HSE06 + Boltzmann transport with a constant mean free path run on NbRu (space group P4/mmm), at the r2SCAN equilibrium geometry (remark: the same calculation in r2SCAN missed its lab check; the lattice has imaginary phonons at 295 K in one or more functionals; the mean Hall coefficient's sign depends on the scattering that is assumed) finished: ordinary weak-field Hall coefficient at 295 K (negative if electron-like) (field along a) = -0.427 ×10⁻¹⁰ m³/C, ordinary weak-field Hall coefficient at 295 K (negative if electron-like) (field along c) = -0.661 ×10⁻¹⁰ m³/C, ordinary weak-field Hall coefficient at 295 K (negative if electron-like) (averaged over directions) = -0.505 ×10⁻¹⁰ m³/C
HSE06 ΔSCF on r²SCAN+rVV10 geometries run on (101̄0) surface of GaN with one NH₂ group bound to each outermost gallium atom and one hydrogen atom to each outermost nitrogen atom, O atom (in ClMoO2; bonded to Mo) of the adsorbed product of the step N-H* + MoO2Cl2 → N-MoO2Cl* + HCl, adsorption density 1.01 nm⁻² (remark: not checked against measurements; the product may have lower forms; less sure, as electrons probably drifted into a level that the hole pulls down) finished: core-level O 1s binding-energy shift (relative to O bonded to Mo in gaseous MoO2Cl2) = -3.59 eV